Simulation summary

According to DFT (PBEsol), tetragonal AlGaAg2Se4 in I-4, #82 has a ΔHf of -0.49 eV atom⁻¹.
At the r²SCAN+rVV10 level, monoclinic Pb4GeSn3 in P2, #3 shows a ΔHf of 0.18 eV atom⁻¹.